ωB97M-V/SMD//B3LYP-D4 with no outer waters gives [B(C<sub>3</sub>H<sub>3</sub>O<sub>4</sub>)(OH)<sub>2</sub>(H<sub>2</sub>O)](aq) (tetrahedral, singlet, ligand bound by 1 carboxyl O, protonated at carboxyl O; ligand, in any protonation state: malonate) a HOMO eigenvalue of -10.834 eV, a lowest virtual orbital energy ε<sub>L</sub> (possibly a diffuse state) of 0.601 eV, a solvation free energy (continuum model) of -127.2 kJ/mol and a dipole moment μ of 11.36 D.
ωB97M-V/SMD//B3LYP-D4 with no outer waters predicts that [Sn(C<sub>2</sub>H<sub>3</sub>O<sub>2</sub>)(OH)<sub>5</sub>]²⁻(aq) (octahedral, singlet, ligand bound by 1 carboxyl O; ligand, in any protonation state: acetate) has a HOMO eigenvalue of -9.887 eV, a lowest virtual orbital energy ε<sub>L</sub> (possibly a diffuse state) of 0.633 eV, a solvation free energy (continuum model) of -881.9 kJ/mol and a dipole moment (origin at the center of mass) of 7.51 D.
ωB97M-V/SMD//B3LYP-D4 with no outer waters gives C<sub>5</sub>H<sub>10</sub>NO<sub>4</sub>(1+) (solvent: water) (singlet, protonated at amine N and carboxyl O ×2; ligand, in any protonation state: L-glutamate) a HOMO eigenvalue of -11.085 eV, a lowest virtual orbital energy ε<sub>L</sub> (possibly a diffuse state) of 0.789 eV, a solvation free energy (continuum model) of -295.7 kJ/mol and a dipole moment (origin at the center of mass) of 6.25 D.
ωB97M-V/SMD//B3LYP-D4 with no outer waters predicts that aqueous [Cu(C2H8N2)(OH)(H2O)2]⁺ (square pyramidal, doublet, ligand bound by 2 amine N; ligand, in any protonation state: ethylenediamine) has a HOMO eigenvalue of -9.433 eV, a lowest virtual orbital energy ε<sub>L</sub> (possibly a diffuse state) of 0.002 eV, a solvation free energy (continuum model) of -319.9 kJ/mol and a dipole moment (origin at the center of mass) of 8.34 D.
ωB97M-V/SMD//B3LYP-D4 with no outer waters gives [Ta(C<sub>6</sub>H<sub>6</sub>O<sub>7</sub>)(OH)<sub>3</sub>(H<sub>2</sub>O)](aq) (distorted octahedral, singlet, ligand bound by 1 alcohol O and 1 carboxyl O, protonated at carboxyl O ×2; ligand, in any protonation state: citrate) a HOMO eigenvalue of -10.165 eV, a lowest virtual orbital energy ε<sub>L</sub> (possibly a diffuse state) of 0.661 eV, a solvation free energy (continuum model) of -185.0 kJ/mol and a dipole moment μ of 11.49 D.
ωB97M-V/SMD//B3LYP-D4 with no outer waters predicts that [AsO<sub>2</sub>(C<sub>2</sub>H<sub>3</sub>O<sub>2</sub>)(OH)]⁻(aq) (distorted tetrahedral, singlet, ligand bound by 1 carboxyl O; ligand, in any protonation state: acetate) has a HOMO eigenvalue of -10.432 eV, a lowest virtual orbital energy ε<sub>L</sub> (possibly a diffuse state) of 0.751 eV, a solvation free energy (continuum model) of -311.0 kJ/mol and a dipole moment (origin at the center of mass) of 9.55 D.
ωB97M-V/SMD//B3LYP-D4 with no outer waters gives [Pd(C<sub>2</sub>O<sub>4</sub>)(H<sub>2</sub>O)<sub>2</sub>](aq) (square planar, singlet, ligand bound by 2 carboxyl O; ligand, in any protonation state: oxalate) a HOMO eigenvalue of -10.034 eV, a lowest virtual orbital energy ε<sub>L</sub> (possibly a diffuse state) of -0.332 eV, a solvation free energy (continuum model) of -192.0 kJ/mol and a dipole moment μ of 20.78 D.
ωB97M-V/SMD//B3LYP-D4 with no outer waters gives [PbF(H<sub>2</sub>O)<sub>3</sub>]⁺(aq) (distorted seesaw, singlet) a HOMO eigenvalue of -10.838 eV, a lowest virtual orbital energy ε<sub>L</sub> (possibly a diffuse state) of 0.605 eV, a solvation free energy (continuum model) of -401.4 kJ/mol and a dipole moment (origin at the center of mass) of 12.30 D.
ωB97M-V/SMD//B3LYP-D4 with no outer waters gives aqueous [Pd(NH3)2(H2O)2]²⁺ (square planar, singlet) a HOMO eigenvalue of -10.513 eV, a lowest virtual orbital energy ε<sub>L</sub> (possibly a diffuse state) of -0.281 eV, a solvation free energy (continuum model) of -919.3 kJ/mol and a dipole moment (origin at the center of mass) of 1.99 D.
ωB97M-V/SMD//B3LYP-D4 with no outer waters gives [Cu(C<sub>2</sub>H<sub>2</sub>N<sub>3</sub>)(H<sub>2</sub>O)](aq) (linear, singlet, ligand bound by 1 ring N; ligand, in any protonation state: 1,2,3-triazole) a HOMO eigenvalue of -9.055 eV, a lowest virtual orbital energy ε<sub>L</sub> (possibly a diffuse state) of 0.634 eV, a solvation free energy (continuum model) of -105.2 kJ/mol and a dipole moment μ of 9.55 D.
ωB97M-V/SMD//B3LYP-D4 with no outer waters predicts that aqueous C10H12N2O8⁴⁻ (singlet; ligand, in any protonation state: ethylenediaminetetraacetate) has a HOMO eigenvalue of -7.867 eV, a lowest virtual orbital energy ε<sub>L</sub> (possibly a diffuse state) of 1.064 eV, a solvation free energy (continuum model) of -2376.1 kJ/mol and a dipole moment (origin at the center of mass) of 9.21 D.
ωB97M-V/SMD//B3LYP-D4 with no outer waters predicts that [ReO<sub>3</sub>(O<sub>2</sub>)]⁻(aq) (roughly trigonal bipyramidal, singlet, ligand bound by 2 O; ligand, in any protonation state: peroxide) has a HOMO eigenvalue of -9.936 eV, a lowest virtual orbital energy ε<sub>L</sub> (possibly a diffuse state) of 0.076 eV, a solvation free energy (continuum model) of -238.6 kJ/mol and a dipole moment (origin at the center of mass) of 0.86 D.